Simulation summary

a (0 1 0)-oriented Pb2Sn2SeTe3 surface (C2/m, no. 12) (t_film = 11.1 Å) was studied in PET-OMat-S (machine-learned potential), where its specific surface energy equals 0.33 J m-2.